DFT results

With HISS, we obtain for a Si dangling bond (backed by two Si and one O) with added O near the interface of Al2O3 on Si(001) (0.6 Å into the Si from interface 2, the lower (001) face of Si against Al2O3) (remark: one site in one model; the site was built around H, so may be tight; a lower structure may be missing; the passivant also bonds to other atoms; not checked against measurements) an energy of the passivation reaction with respect to free O$_2$ molecules, for a Fermi level at the center of the Si bandgap (negative values exothermic) of -5.08 eV and a passivation energy using H$_2$O, liberating H$_2$, negative when exothermic, with E$_F$ at gap centre of Si of -2.32 eV. With hybrid DFT (HSE06), we obtain for a Ge dangling bond (backed by two Ge and one O) with added O near the interface of GeO2 on Ge(001) (0.8 Å into the Ge from interface 1) (remark: one site in one model; the site was built around H, so may be tight; a lower structure may be missing; the passivant also bonds to other atoms; its depth differs with its charge; not checked against measurements) an energy of the passivation reaction with respect to free O$_2$ molecules, for a Fermi level at the center of the Ge bandgap (negative values exothermic) of -2.21 eV and a passivation energy using H$_2$O, liberating H$_2$, negative when exothermic, with E$_F$ at gap centre of Ge of 0.41 eV. With HISS, we obtain for a V_N–O complex near the Al$_2$O$_3$/Al$_{0.25}$Ga$_{0.75}$N(0001) interface (1.5 Å into the Al0.25Ga0.75N from interface 1, the Ga face, (0001), of Al0.25Ga0.75N against Al2O3) (remark: one site in one model; the defect moves or rebonds away from this site; not checked against measurements) a defect passivation energy with a reservoir of O$_2$ molecules and a mid-gap Fermi level in Al$_{0.25}$Ga$_{0.75}$N (negative for an exothermic reaction) of -4.92 eV and a passivation reaction energy (negative if exothermic) from H2O, releasing H2 (Fermi level at mid-gap of Al0.25Ga0.75N) of -2.16 eV.